{"compound": "VB", "space_group": "Fm-3m", "system": "-1.5% uniaxial strain along [110]", "method": "LDA", "electronic density of states at the Fermi level N(EF) [states/eV per atom]": 0.263, "Fermi velocity averaged over the Fermi surface [10⁵ m/s]": 4.360, "strain energy [meV per atom]": 2.348, "σ (uniaxial, tension positive) [GPa]": -5.258}